Simulation summary

Formula & Symmetry & System & Method & Remark & Result \\
\hline
gaseous Ir(O)H2⁺ & - & triplet, cation of: dihydridooxoiridium & ωB97X-D3(BJ) & - & Ir–O distance 1.691 Å; distance from the iridium centre to a ligand hydrogen atom 1.543 Å; H-Ir-H bond angle 84 degrees; smallest H–Ir–O bond angle 95 degrees; widest H–Ir–O angle 96 degrees \\
wurtzite AlN with Ga on 12.5% of the cation sites and Lu on 12.5% of the cation sites & - & stress-free, one quasi-random Al36Ga6Lu6N48 cell & HSE06 hybrid DFT & not checked against measurements & lattice parameter a 3.193 Å; c-axis lattice constant 5.069 Å \\
gaseous Mg(OMe)2⁻ & - & doublet, anion of: dimethoxomagnesium & ωB97X-D3(BJ) & - & zero point energy (ZPE) 2.192 eV \\
an isolated pair of neutral V and Sb atoms & - & lowest electronic state found, spin-unrestricted & scalar-relativistic r²SCAN & - & ⟨S²⟩ at 0.6 Å 0.00; ⟨S²⟩ at 0.7 Å 0.00; ⟨S²⟩ at 0.8 Å 0.00; ⟨S²⟩ at 0.9 Å 0.00; ⟨S²⟩ at 1 Å 0.00; ⟨S²⟩ at 1.1 Å 0.00 \\
gas-phase reaction Ge2H6 + H2O → GeH2(GeH3)(OH) + H2 & - & - & ωB97M-V//PBE0-D3(BJ) & not checked against measurements; the barrier from the reactants' complex may be much higher & one-step activation enthalpy at 298 K relative to the separated reactants 199.5 kJ/mol; apparent Gibbs free energy barrier of the single step at 298 K and 1 bar, relative to infinitely separated reactants 237 kJ/mol; apparent Gibbs free energy barrier of the single step at 500 K and 1 bar, relative to infinitely separated reactants 263 kJ/mol; apparent Gibbs free energy barrier of the single step at 700 K and 1 bar, relative to infinitely separated reactants 288 kJ/mol \\
H2O on the bare (11-20) face of 4H-SiC & - & not dissociated, surface concentration 0.93E14 cm-2 & ωB97M-V//r²SCAN+rVV10 & the same calculation in r2SCAN+rVV10 missed its lab check; the search probably missed a loosely bound state; at best metastable, as a reacted form is lower in r2SCAN+rVV10 & adsorption energy E_ads (negative = exothermic) 2.44 eV \\
CF3COOH on clean Co(0001) & - & not dissociated, surface concentration 1.19E14 cm-2 & r²SCAN+rVV10 & this method missed its lab check & adsorption energy E_ads (negative = exothermic) -1.00 eV \\
cubic rhodium monosilicide (RhSi) & P2_13 & free-standing [100] nanowire (d = 0.59 nm), modeled as a periodic Rh5Si5 cell of 10 atoms & r2SCAN meta-GGA & partly reconstructed from the ideal cut & mean change in bond length after relaxation, relative to the as-cut structure 4.2 %; maximum internuclear distance across the wire 4.3 Å \\